Simulation summary

r2SCAN+rVV10 with HSE06 band edges run on P-3m1 MgI2(0001) on R-3m RbTbS2(0001) (remark: 4f levels left out) finished: valence offset (film less substrate) = -3.86 eV, conduction offset (film less substrate) = -2.85 eV
r2SCAN+rVV10 with HSE06 band edges run on Na2HgO2 (001) on top of In2O3 (100) finished: valence offset (film less substrate) = 0.297 eV, conduction offset (film less substrate) = 0.485 eV